According to GGA-PBEsol, Ti$_{3}$NbB$_{4}$ (R$\bar{3}$m) has an electronic density of states near the Fermi level (within about 0.2 eV) of 0.496 states/eV per atom.

According to HSE06+D3(BJ), Ti$_{2}$VS$_{2}$Se$_{4}$ (P3m1) (at the lattice parameters of Nb$_{2}$VS$_{2}$Se$_{4}$) has an electronic density of states near the Fermi level (within about 0.2 eV) of 0.067 states/eV per atom, a DOS spin polarization near E$_{F}$ of 34.30 % and a maximum site-projected spin moment of 1.285 μ_B.